{"formula": "triclinic TiTeSe₂S₂", "sg": "P1̄", "case": "+1.2% biaxial strain in the (100) plane", "xc": "HSE03", "theoretical band gap [eV]": 0.46}
{"formula": "rhombohedral SrCaPBr", "sg": "R3m", "xc": "DSH", "theoretical band gap [eV]": 2.82}
{"formula": "K2LiAlH6", "sg": "Fm-3m", "xc": "QSGW", "theoretical band gap [eV]": 5.71}
{"formula": "BaRuIrAs2", "sg": "I-4m2", "xc": "DFT-LDA", "theoretical band gap [eV]": 0.00}
{"formula": "tetragonal CdSiN₂", "sg": "I4̄2d", "case": "+2.4% biaxial strain in the (001) plane", "xc": "DFT-LDA", "theoretical band gap [eV]": 1.94}
{"formula": "half-Heusler TiPtGe", "case": "-1% uniaxial strain along [001]", "xc": "HSE", "theoretical band gap [eV]": 1.62}
{"formula": "B2 MnPd", "sg": "Pm3̄m", "case": "+2% biaxial strain in the (110) plane", "experiment": "unstrained MnPd (P4/mmm): band gap 0 eV (metallic, no gap)", "xc": "HISS", "remark": "not the ground state", "theoretical band gap [eV]": 0.00}
{"formula": "tetragonal beryllium selenide (BeSe)", "sg": "P4₂/mnm", "experiment": "BeSe (F-43m): band gap 4.2 eV", "xc": "r2SCAN0", "theoretical band gap [eV]": 4.72}
{"formula": "rhombohedral La₂Ge₂Se", "sg": "R3̄m", "xc": "HSE12", "theoretical band gap [eV]": 0.00}
{"formula": "monoclinic KCN", "sg": "Cc", "xc": "PBE0", "theoretical band gap [eV]": 7.88}
{"formula": "hexagonal mercury scandium gold silicide (HgScAu₂Si₂)", "sg": "P6̄m2", "xc": "HSE", "theoretical band gap [eV]": 0.00}
{"formula": "TiMo2", "sg": "Fd-3m", "xc": "HSEsol", "theoretical band gap [eV]": 0.00}